According to rev-vdW-DF2, O2 adsorbed on Al/Cu-terminated θ-CuAl2(101) (remark: this method missed its lab check on binding energies; some starts fell apart, so it may be short-lived) has a harmonic-oscillator adsorption free energy at 10 Pa, 200 °C of -1.84 eV, a harmonic-oscillator adsorption free energy at 10 Pa, 300 °C of -1.59 eV and a harmonic-oscillator adsorption free energy at 10 Pa, 400 °C of -1.35 eV. According to rev-vdW-DF2, Al(Me-amd)(C2H5)2 on the Al/Rh-terminated RhAl(110) surface (Me-amd: N,N'-dimethylacetamidinate) (remark: this method missed its lab check on binding energies) has a harmonic-oscillator adsorption free energy at 10 Pa, 200 °C of -0.14 eV and a harmonic-oscillator adsorption free energy at 10 Pa, 300 °C of 0.21 eV. At the r2SCAN+rVV10//rev-vdW-DF2 level, CH3CH(CH3)NCCH2 on (010)-oriented NiSi with a mixed Ni/Si terminating layer (crystal axes chosen so that b < a < c) (remark: the same calculation in rev-vdW-DF2 missed its lab check on binding energies) shows a harmonic-oscillator adsorption free energy at 10 Pa, 200 °C of -1.81 eV, a harmonic-oscillator adsorption free energy at 10 Pa, 300 °C of -1.50 eV and a harmonic-oscillator adsorption free energy at 10 Pa, 400 °C of -1.20 eV. At the optB88-vdW//rev-vdW-DF2 level, the CH3CHCH2/Rh(100) adsorption system (remark: the same calculation in rev-vdW-DF2 missed its lab check on binding energies) shows a harmonic-oscillator adsorption free energy at 10 Pa, 200 °C of -0.17 eV, a harmonic-oscillator adsorption free energy at 10 Pa, 300 °C of 0.09 eV and a harmonic-oscillator adsorption free energy at 10 Pa, 400 °C of 0.34 eV.